{"formula": "Sr₂AgSn", "sg": "P4/mmm, No. 123", "xc": "r2SCAN", "colour CIELAB (L*)": 77, "colour CIELAB (a*)": 0.00, "colour CIELAB (b*)": 3, "colour CIELAB (C*)": 3}
{"formula": "TlS2O6F2", "sg": "P-3", "xc": "r2SCAN+rVV10", "distance to the next valence band of its spin [eV]": 1.38}
{"formula": "Sr₂NiIr₃Ga₄", "sg": "P-4m2, No. 115", "xc": "r2SCAN", "states at the Fermi level [per eV per atom]": 0.38}
{"formula": "Hf₃Rh₂CuGaAl₂", "sg": "Amm2, No. 38", "xc": "r2SCAN", "states at the Fermi level [per eV per atom]": 0.24}
{"formula": "GaAlAsP", "sg": "R3m, No. 160", "xc": "r2SCAN", "calculated least direct gap slope with log volume [eV]": -5.44, "hydrostatic bulk modulus [GPa]": 80.7}
{"formula": "Cs₂Ag₂VTe₄", "sg": "C222, No. 21", "xc": "HSE06", "calculated least direct gap [eV]": 1.09}
{"formula": "Nb₄Co₅Bi₅", "sg": "I-4, No. 82", "xc": "r2SCAN shifted to the HSE06 gap", "refractive index at long wavelengths": 4.48, "electronic permittivity": 20.1, "refractive index at 589 nm": 6.54, "birefringence at long wavelengths": 0.028, "birefringence at 589 nm": 0.154, "onset of direct absorption at 1 per μm [eV]": 1.72}
{"formula": "Rb3La3PaSe8", "sg": "R-3m", "xc": "r2SCAN+rVV10", "net moment [μB/atom]": 0.0}
{"formula": "Pt₇GaGe₂Bi₂", "sg": "I4/mmm, No. 139", "xc": "r2SCAN", "states at the Fermi level [per eV per atom]": 0.50}
{"formula": "Y₄Mg₅", "sg": "I4/mmm, No. 139", "xc": "r2SCAN", "permittivity at 633 nm (ε1)": -8.6, "permittivity at 633 nm (ε2)": 16}
{"formula": "EuCrGeO5", "sg": "Pbam", "xc": "r2SCAN+U", "electrons per atom (filled shells, Eu 5d)": 1.1, "band centre from the valence band top (filled shells, Eu 5d) [eV]": -3.82, "electrons per atom (filled shells, Eu 4f)": 6.3, "band centre from the valence band top (filled shells, Eu 4f) [eV]": -0.93, "electrons per atom (filled shells, Cr 3d)": 4.1, "band centre from the valence band top (filled shells, Cr 3d) [eV]": -2.45}
{"formula": "Ti₄AuSnC₂", "sg": "P-6m2, No. 187", "xc": "r2SCAN", "plasma frequency [eV]": 3.08, "rms Fermi velocity [×10⁵ m/s]": 2.69, "resistivity times mean free path [×10⁻¹⁶ Ω m²]": 16.6, "lowest plasma frequency [eV]": 2.25, "highest plasma frequency [eV]": 3.42, "resistivity times mean free path along best axis [×10⁻¹⁶ Ω m²]": 13.6}